* BiAgFr2I6 (space group Fm-3m): hybrid DFT (HSE06) calculated minimum direct band gap 2.37 eV, calculated electronic band gap E_g with SOC included 1.11 eV, calculated smallest direct gap including spin–orbit coupling (SOC) 1.74 eV
* ReLiCsBr6 (space group P-31c): r2SCAN+rVV10 calculated minimum direct band gap 1.91 eV, calculated electronic band gap E_g with SOC included 1.63 eV
* Ca3Ag2F8 (space group P2/m): DFT (r2SCAN) calculated minimum direct band gap 2.79 eV
* PaRb3O4 (space group P2/c): hybrid DFT (HSE06) calculated minimum direct band gap 4.64 eV, calculated electronic band gap E_g with SOC included 4.36 eV, calculated smallest direct gap including spin–orbit coupling (SOC) 4.41 eV
* HfPN3 (space group C2/c): GW (G₀W₀@r2SCAN) calculated minimum direct band gap 4.30 eV, QP weight at the VBM 0.78, QP renormalization factor Z_CBM 0.82, calculated electronic band gap E_g with SOC included 3.80 eV, calculated smallest direct gap including spin–orbit coupling (SOC) 4.30 eV
* barium orthoarsenate (Ba3(AsO4)2) (space group R-3m): GW (G₀W₀@r2SCAN) calculated minimum direct band gap 7.53 eV, QP weight at the VBM 0.78, QP renormalization factor Z_CBM 0.84, calculated electronic band gap E_g with SOC included 7.32 eV, calculated smallest direct gap including spin–orbit coupling (SOC) 7.53 eV
* NiZnSiO4 (space group Cmcm): hybrid DFT (HSE06) calculated minimum direct band gap 4.86 eV
* IrTlBr6 (space group C2/m): hybrid DFT (HSE06) calculated minimum direct band gap 1.72 eV, calculated electronic band gap E_g with SOC included 1.48 eV, calculated smallest direct gap including spin–orbit coupling (SOC) 1.64 eV
* Cm4Po3S4 (space group C2/m): hybrid DFT (HSE06) calculated minimum direct band gap 1.70 eV
* C16H8S4Se4 (space group P-1): hybrid DFT (HSE06) calculated minimum direct band gap 3.49 eV, calculated electronic band gap E_g with SOC included 3.42 eV
* Rb4OTe (space group Cmcm): hybrid DFT (HSE06) calculated minimum direct band gap 2.22 eV, calculated electronic band gap E_g with SOC included 2.17 eV, calculated smallest direct gap including spin–orbit coupling (SOC) 2.22 eV
* ScCa2SbO6 (space group P21/m): DFT (r2SCAN) calculated minimum direct band gap 3.76 eV, calculated electronic band gap E_g with SOC included 3.66 eV
* C24H24MnN6O10 (space group P-1): hybrid DFT (HSE06) calculated minimum direct band gap 3.41 eV
* Ba6As2NBr3 (space group C2/m): hybrid DFT (HSE06) calculated minimum direct band gap 1.83 eV, calculated electronic band gap E_g with SOC included 1.77 eV
* Ca2Bi (space group I4/mmm): GW (G₀W₀@HSE06) calculated minimum direct band gap 0.99 eV, QP weight at the VBM 0.74, QP renormalization factor Z_CBM 0.74
* VCrNaSe4 (space group Pm): hybrid DFT (HSE06) calculated minimum direct band gap 0.95 eV